DFT-r2SCAN predicts that tetragonal MnSi2 (space group I4/mmm) has a Poisson's ratio (Hill) of 0.218.

DFT-r2SCAN predicts that cubic MgPt3 (space group Pm-3m) has a Poisson's ratio (Hill) of 0.312, a speed of sound (longitudinal, polycrystalline) of 4.402 km s⁻¹, a polycrystalline shear wave velocity of 2.303 km s⁻¹ and a θD from the mean sound velocity of 309.9 K.